First-principles data

La4Se3SAt4 in Cm by SCAN+rVV10 -> heat of formation -2.08 eV/atom